Simulation summary

r2SCAN+rVV10 run on TiFeO4 (I-4m2), Co incorporated on the Fe sublattice (Co_{Fe}), substitution level 1/5 finished: substitution energy = 1.1 eV
GW (G0W0@r2SCAN) run on Sn2Pt2S5Se3 (Pm), neutral S-site vacancy (V_{S}) (site 5 of 5), 24 atoms per supercell (remark: doubtful) finished: calculated widest gap near the Fermi level = 0.766 eV
PBEsol run on Sc3RhCo2(110) (P4/mmm), film thickness 8.8 Å finished: calculated band gap = 0.0 eV
optB86b-vdW run on VCuAl, (001)-oriented slab, thickness of about 8 Å, with substitution of the outermost Cu by Ag finished: work function = 4.7 eV